Computed values

crystal, space group, theory, result
monoclinic TaWSe3S, "Pm, #6", rVV10, formation energy from the elements -0.69 eV atom⁻¹
tetragonal PbGeP2, "I-42d, #122", HISS, lowest ω_opt(Γ) (< 0 if imaginary) 48.96 cm^-1